Calculated properties

Formula & Symmetry & Theory & Theoretical energy gap [eV] \\
\hline
Nb3W2Mo4 & P-3m1 & r2SCAN meta-GGA & 0.00 \\